Computed values

r²SCAN with semicore states gives an O atom (bonded to 2 Ga and 1 Zn at 1.83 to 1.92 Å) in non-crystalline InGaZnO4 formed by cooling at 270 kelvin per picosecond (sample 3, generated by quenching, no defect introduced) (remark: such values missed their lab check; a learned potential made the glass) a C_Q (e²qQ/h) of ¹⁷O of 5.61 MHz.